Simulation summary

| Crystal | Space group | Case | Theory | Remark | Result |
|---|---|---|---|---|---|
| Ge | - | substitutional nickel, net spin 2 μB at charge 0 and 1 μB at charge -1 | HISS | the spin is unsure; from an extrapolated curve; such values missed their lab check | Franck–Condon relaxation energy in charge state 0 after a vertical transition from charge state -1 0.11 eV; Huang–Rhys factor on the q = 0 potential energy surface, starting from the q = -1 structure 9.6 |
| β-Si3N4 | P63/m | silicon on the nitrogen site complexed with a nitrogen vacancy, on the N site with 3 Si neighbours at a mean 1.73 Å and the N site with 3 Si neighbours at a mean 1.74 Å, net spin 1 μB at charge +1 and 0 μB at charge 0, in a metastable form at charge +1 | DD-r2SCAN | such values missed their lab check | Franck–Condon relaxation energy in charge state +1 after a vertical transition from charge state 0 0.92 eV; Huang–Rhys factor on the q = +1 potential energy surface, starting from the q = 0 structure 18; effective phonon energy ħΩ in charge state +1, along the +1/0 configuration coordinate 43 meV; Franck–Condon relaxation energy in charge state 0 after a vertical transition from charge state +1 1.09 eV; Huang–Rhys factor on the q = 0 potential energy surface, starting from the q = +1 structure 19; effective phonon energy ħΩ in charge state 0, along the +1/0 configuration coordinate 52 meV |